Calculated properties

At the MACE-MPA-0 (machine-learned potential) level, SrCaU$_{2}$O$_{8}$ [P2/m] shows a transverse speed of sound in a polycrystal of 2.688 km/s and an elastic Debye temperature of 375.7 K.

According to MACE-MPA-0 (machine-learned potential), Pt$_{2}$NiGe$_{4}$ [R$\bar{3}$m] has an elastic constant C44 of 41.05 GPa, a Poisson's ratio (Hill average) of 0.371, a longitudinal speed of sound in a polycrystal of 3.965 km/s, a transverse speed of sound in a polycrystal of 1.797 km/s and an elastic Debye temperature of 234.8 K.